Calculated properties

silver selenide (Ag2Se) (Cmcm) by DFT-r2SCAN => net magnetization 0.0 μB/atom
calcium magnesium rhodium oxide Ca4Mg5Rh2O4 (I4/mmm) by r²SCAN+rVV10 => bulk modulus 88 GPa
ordered In0.5Al0.5F2 (C2/c) by DFT-HSE06 => calculated smallest valence-to-conduction band separation at the same k-point 3.70 eV, calculated SOC-corrected band gap 3.18 eV
Y-Fe-Sn compound Y6Fe13Sn (I4/mcm) by DFT-r2SCAN => enthalpy of formation -0.2 eV/atom
Sc2Ge3Br12 (P-31m), start: r²SCAN by GW (G0W0@r²SCAN) => calculated energy band gap 3.9 eV
Mn8Co6Si4Bi5 (Cmmm) by DFT-r2SCAN => net magnetization 0.0 μB/atom
indium tungsten oxide In6WO12 (R-3) by DFT-r2SCAN => enthalpy of formation -1.9 eV/atom
ReO3-type uranium trioxide(210) surface by DFT-r2SCAN => specific surface energy 0.7 J/m2
titanium mercury boride Ti3Hg2B4 (Immm) by DFT-r2SCAN => modulus of rigidity 58 GPa, E 150 GPa
titanium tantalum sulfide TiTaS4 (Cc) by DFT-r2SCAN => volume per atom 21 Å^3/atom
titanium iridium platinum germanide Ti8IrPt7Ge8 (Pm) by DFT-r2SCAN => density 11.24 g cm⁻³, decomposition energy (negative if stable) 117 meV/atom, cohesive energy (E_coh) 5.64 eV/atom, electronic density of states at the Fermi level N(E_F) 0.41 per eV per atom
strontium platinum antimonide SrPtSb (P-6m2) by r²SCAN+rVV10 => modulus of rigidity 29 GPa, E 76 GPa
GdCd7Zn8AsTe7Se8 (R3m), anion: Se by r²SCAN+rVV10 => hydrolysis reaction energy ΔE for H2Se generation -0.22 eV per H₂O
lithium strontium arsenide LiSrAs (Pnma) by r²SCANh => calculated smallest valence-to-conduction band separation at the same k-point 1.94 eV, calculated SOC-corrected band gap 1.87 eV, density 4.05 g cm⁻³, decomposition energy (negative if stable) -64 meV/atom
3R-copper indium oxide by DFT-HSE06 => calculated smallest valence-to-conduction band separation at the same k-point 2.68 eV
BaGe (P212121), (102) surface by DFT-r2SCAN => work function φ 2.2 eV
NbSbO5 (Cc) by DFT-r2SCAN => enthalpy of formation -2.2 eV/atom
titanium tungsten osmium silicide Ti8W2Os7Si2 (I4/mmm) by DFT-r2SCAN => volume per atom 15 Å^3/atom
NaCl-type lanthanum monotelluride by the RPA on formation and cohesion (on r²SCAN's orbitals) => E_f (RPA) -1.69 eV/atom [experiment: formation enthalpy = -279.2 kJ/mol, or -1.447 eV/atom (298 K, Knudsen effusion mass spectrometry)]
W-Zn compound W7Zn (Im-3m) by DFT-r2SCAN => density 17.95 g cm⁻³, decomposition energy (negative if stable) 185 meV/atom, cohesive energy (E_coh) 6.97 eV/atom, electronic density of states at the Fermi level N(E_F) 0.64 per eV per atom
Li2Hf6Os5Cu2Sb6(111) surface (C2) by DFT-r2SCAN (remark: may be polar) => specific surface energy 1.6 J/m2
La-Mg-Ni compound LaMg2Ni9 (R-3m), (0001) face by DFT-r2SCAN => specific surface energy 1.9 J/m2
cadmium hydroxyfluoride (Cd(OH)F) (R3m) by r²SCAN+D4 => net magnetization 0.0 μB/atom
TbLuBr3 (Pbam) by r²SCAN+rVV10 => enthalpy of formation -1.7 eV/atom